First-principles data

At the DFT (r2SCAN) level, As2BaTi (I-4m2) shows a computed band gap of 0.33 eV.
According to r2SCAN0, SiO2 (Ia-3) has a computed band gap of 9.02 eV. When SiO2 (phase not stated) is measured, the band gap is 9.0 eV (indirect).
At the hybrid DFT (HSE06) level, Zn2Co3ReAsS7 (P-43m) shows a computed band gap of 1.32 eV.
At the r2SCAN+rVV10 level, Cu2Ga2Se5Ta (Pm) shows a computed band gap of 0.00 eV.